DFT results

Formula	Symmetry	Theory	Remark	Mixing enthalpy with respect to Pm WAsI and Pm WAsBr [meV/atom]
W4As4IBr3	Pm	DFT-LDA	doubtful: it includes the strain energy of another functional's geometry	5.815